Q: What does r²SCAN shifted to the HSE06 gap give for Ca6GaN5 (space group P63/mcm)?
A: The refractive index perpendicular to the c axis at 589 nm is 2.60 and the n_c(589 nm) is 2.32.

Q: What does r²SCAN shifted to the HSE06 gap give for Cs₂BaNpO₅ (space group Immm, #71)?
A: The refractive index n_a at 589 nm is 1.90, the refractive index along the b axis at 589 nm is 1.95 and the n_c(589 nm) is 1.92.

Task: estimate the r²SCAN+rVV10 shifted to the HSE06 gap result for CsCdBrCl₂ (space group P4/mmm, #123).
Answer: refractive index perpendicular to the c axis at 589 nm 1.87 and n_c(589 nm) 1.92

Q: What does r²SCAN+rVV10 shifted to the HSE06 gap give for C₁₆H₂₀O₃S (space group Cc, #9)?
A: The refractive index along the b axis at 589 nm is 1.69, the refractive index at 589 nm for light polarized at 13° to a is 1.72 and the principal index of refraction at λ = 589 nm with vibration direction 19° from c is 2.03.

Q: What does r²SCAN+rVV10 shifted to the HSE06 gap give for As2Se3 (space group C2/m)?
A: The refractive index at 589 nm for light polarized at 10° to a is 4.20, the refractive index along the b axis at 589 nm is 5.49 and the principal index of refraction at λ = 589 nm with vibration direction 15° from c is 5.23.
In experiments on As2Se3 (amorphous), the refractive index is 2.7775 (at 10000 nm, 298 K).

Task: estimate the r²SCAN+U shifted to the HSE06 gap result for Gd2NiO4 (space group I4/mmm).
Answer: refractive index perpendicular to the c axis at 589 nm 2.18 and n_c(589 nm) 2.28

Q: What does r²SCAN+rVV10 shifted to the HSE06 gap give for Na2AgPaCl8 (space group P2/m)?
A: The refractive index at 589 nm for light polarized at 39° to a is 1.80, the principal index of refraction at λ = 589 nm with vibration direction 43° from c is 1.84 and the refractive index along the b axis at 589 nm is 2.00.

Task: estimate the r²SCAN shifted to the HSE06 gap result for Aurivillius-phase lead bismuth niobate (space group Cmc2₁, #36).
Answer: refractive index n_a at 589 nm 2.42, refractive index along the b axis at 589 nm 2.45 and n_c(589 nm) 2.41

Task: estimate the r²SCAN shifted to the HSE06 gap result for GaAlO₃ (space group R32, #155).
Answer: refractive index perpendicular to the c axis at 589 nm 1.84 and n_c(589 nm) 1.81

Task: estimate the r²SCAN shifted to the HSE06 gap result for Ba3PtAl10O20 (space group C2/m).
Answer: RI at 589 nm (almost normal to the bc plane) 1.75, refractive index along the b axis at 589 nm 1.76 and principal index of refraction at λ = 589 nm with vibration direction 8° from c 1.79

Q: What does r²SCAN+rVV10 shifted to the HSE06 gap give for C₄H₄ClNOS (space group P2₁/c, #14)?
A: The refractive index along the b axis at 589 nm is 1.66, the principal index of refraction at λ = 589 nm with vibration direction 44° from c is 1.82 and the refractive index at 589 nm for light polarized at 26° to a is 2.06.

Q: What does r²SCAN shifted to the HSE06 gap give for ZrOF2 (space group Pnna)?
A: The refractive index n_a at 589 nm is 1.51, the refractive index along the b axis at 589 nm is 1.69 and the n_c(589 nm) is 1.61.

Q: What does r²SCAN shifted to the HSE06 gap give for CaVAsO6 (space group P-31c)?
A: The refractive index perpendicular to the c axis at 589 nm is 2.34 and the n_c(589 nm) is 2.13.

Task: estimate the r²SCAN+rVV10 shifted to the HSE06 gap result for NaPb₂GaBr₆ (space group R3, #146).
Answer: refractive index perpendicular to the c axis at 589 nm 2.24 and n_c(589 nm) 2.23

Q: What does r²SCAN+rVV10 shifted to the HSE06 gap give for Al₂Se₂S (space group Imm2, #44)?
A: The refractive index n_a at 589 nm is 2.36, the refractive index along the b axis at 589 nm is 2.36 and the n_c(589 nm) is 2.38.

Task: estimate the r²SCAN shifted to the HSE06 gap result for Li₃Mg₂USe₆ (space group C2/m, #12).
Answer: refractive index approximately perpendicular to (001) at a wavelength of 589 nm 2.82, refractive index at 589 nm for light polarized at 31° to a 2.95 and principal refractive index at 589 nm (31° from b) 2.97